First-principles data

With r²SCAN, we obtain for the complex formed by a Zn antisite on the Ga site and W replacing In in ZnGaInO₄ [P2/m, #10] (ordered Ga/Zn rows, defect charge +2, site: In, nearest neighbors: 6 × O at 2.15–2.21 Å) (remark: such values missed their lab check) an O 1s XPS binding energy shift from the pristine host (initial-state approximation, one atom 0.8 Å away from the defect center) of 1.50 eV, an O 1s XPS binding energy shift from the pristine host (initial-state approximation, one atom 2.1 Å away from the defect center) of 0.14 eV, an O 1s XPS binding energy shift from the pristine host (initial-state approximation, one atom 2.3 Å away from the defect center) of 1.32 eV, an O 1s XPS binding energy shift from the pristine host (initial-state approximation, one atom 2.4 Å away from the defect center) of 1.17 eV, an O 1s XPS binding energy shift from the pristine host (initial-state approximation, one atom 3.0 Å away from the defect center) of 1.46 eV and an O 1s E_B(defective) − E_B(pristine), initial state only, single atom, 3rd highest value of 3 kinds of site at 3.1 Å from the defect centre of -0.02 eV. With HSE06 on r²SCAN geometries, we obtain for (110) cleavage through a layer of substitutional Ge on Si sites in Si [Fd3̄m, #227] (Ge areal density 1.19 nm⁻², i.e. 1 per 4 in-plane primitive cells, uncharged cell, interlayer spacing 1.92 Å at the cut) (remark: not checked against measurements) a change in relaxed ideal work of fracture per Ge atom (energy at the new surface minus that in the bulk, negative if embrittling) of -0.32 eV, a relative change in relaxed work of separation with respect to the pure crystal of -1.8 % and a relaxed cleavage energy (sum over both faces) of 3.44 J/m^2. With r²SCAN+rVV10, we obtain for the reaction O-H* + SiMe3(NMe2) → O-SiMe3* + HNMe2 (SiMe3(NMe2) = (dimethylamino)trimethylsilane) on amorphous SiO₂ with 4.1×10¹⁴ OH/cm² (1.45 nm² surface unit cell) (remark: not checked against measurements; one patch of a glass that a learned potential made; the slab has a lower form) a ΔE, separated reactants → adsorbed products of -1.47 eV, an overall reaction energy, separated reactants to separated products of -0.95 eV, an overall energy change from isolated reactants to isolated products (with annealing of the surface) of -1.05 eV and a ΔE_des (gaseous product) of 0.52 eV. With HSE06, we obtain for Sr on Hf's site next to interstitial H in monoclinic HfO2 [P21/c] (net spin 1 μB at charge 0 and 0 μB at charge -1) (remark: one charge is never the lowest (negative U)) a ΔQ (0/-1) of 3.64 amu^½ Å and a largest single-atom relaxation between charge states 0 and -1 of 0.23 angstrom.